Task: estimate the r²SCAN+rVV10 result for the (10-10) surface plane of Ti2Pt3Cu3 [R32] (8.1 Å thick) (remark: doubtful: it includes the strain energy of another functional's geometry).
Answer: surface energy γ 2.30 J/m2